Compound & Case & Functional & Remark & Shortest Hf–Cl bond [angstrom] & Largest bonded Hf–Cl distance [angstrom] & d(Hf–Si_surf) [angstrom] & Height relative to the topmost heavy atom of the surface before adsorption [angstrom] \\
\hline
bare Si(100) slab with p(2×2) dimer buckling & Hf atom (bonded to 4 Cl, and to 2 Si of the surface) of intact adsorbed HfCl4, coverage 0.85 per nm² & r²SCAN+rVV10 & at best metastable, as a reacted form is lower & 2.32 & 2.54 & 2.99 & 2.0 \\